First-principles data

compound & symmetry & theory & result \\
\hline
MnTiSb$_2$O$_8$ & Cmmm & r2SCAN+U & cell volume per atom 11.5 Å^3/atom \\
Fe$_2$OsCl$_8$ & P1 & r2SCAN+U+rVV10 & electron mass 3° off the c-axis 2.3 mₑ; conduction-band effective mass 5° off the bc-plane normal 6.7 mₑ; m$_e$* at 7° from the (010) plane normal 31 mₑ \\